water-solvated [Ge(C₂H₄NO₂)(OH)₃] complex, trigonal bipyramidal, singlet, ligand bound by 1 O on N and 1 carbonyl O, protonated at amide N; ligand, in any protonation state: acetohydroxamate
functional: B3LYP-D4/C-PCM with 12 explicit outer waters
mean bond length from Ge to the ligand's O on N: 1.869 Å
mean bond length from Ge to the ligand's carbonyl O: 2.077 Å
mean Ge–O(hydroxo) distance: 1.800 Å
count of donated hydrogen bonds to outer-sphere water: 4
hydrogen-bond number NHB (donor: outer waters, acceptor: solute): 3